KU2Se6 (space group Immm), (011) surface, ending in Se over U by r2SCAN+rVV10 => magnetic moment within the atomic spheres of the uppermost U atoms 1.61 μB
Mg2AsN3 (space group Cmc21), (010) surface, ending in N over Mg2As by r2SCAN meta-GGA => surface energy 1.51 J m-2
Sr₄AlTaO₈ (space group #65), (101) surface, outermost layer Sr₄AlTaO₈, subsurface Sr₄AlTaO₈ by r2SCAN meta-GGA => position of filled surface states above the valence band edge 0.45 eV, bulk CBM minus lowest unoccupied surface-state energy 0.41 eV, isotropic part of the surface stress tensor (positive for tension) 2.0 N/m
NbO₂ (space group #88), (101) surface, outermost layer 2 O, subsurface 2 O and Nb, from the bulk band edges by r2SCAN meta-GGA => CBM depth below vacuum 4.03 eV
BiInS₃ (space group #62), (103) surface, outermost layer S, subsurface 3 S by r2SCAN+rVV10 => computed band gap energy at the crystal face 1.36 eV
LaAlSn (space group #109), Al–Sn antisite pair, charge: 0 by r2SCAN meta-GGA => site-exchange energy for two neighboring atoms 0.41 eV
α-Mg2V2O7 (space group P21/c), Pm on Mg's site, site 4e at 0.31 0.11 0.18, in the growth that favours it most by r2SCAN with HSE06 band edges (remark: further charges may be stable) => formation energy E_f of the defect with charge +1 for a Fermi level at the top of the valence band -1.27 eV, formation energy E_f of the defect with charge 0 for a Fermi level at the top of the valence band 2.43 eV
GaAs, La diffusing interstitially, 3+ charge state by HSE06 hybrid DFT => migration barrier in all three dimensions 1.35 eV